DFT results

CdSnP$_2$ chalcopyrite; Boltzmann equation in r²SCAN+rVV10; off-diagonal share of the lattice thermal conductivity at room temperature from r2SCAN Boltzmann transport: 1.00 %; lattice thermal conductivity anisotropy ratio κ$_{max}$/κ$_{min}$ at room temperature (BTE, r2SCAN): 1.02; lowest directional κ$_L$ at room temperature (r2SCAN, phonon BTE): 16.73 W/(m K); r2SCAN BTE mode-averaged phonon linewidth normalized by frequency at room temperature: 0.50 %; mean phonon thermal conductivity κ$_{ph}$ at room temperature calculated using r2SCAN with van der Waals corrections: 16.8 W/(m K) [observed: thermal conductivity = 14 W/(m K) (chalcopyrite, 300 K)]